DFT results

Within r2SCAN, La2MgSb2 (space group P4/mbm, tetragonal) is found to have a density of 5.92 g/cm³, an energy above competing phases of 124 meV/atom, a cohesive energy of 4.04 eV/atom and a states at Fermi level of 0.14 per eV per atom.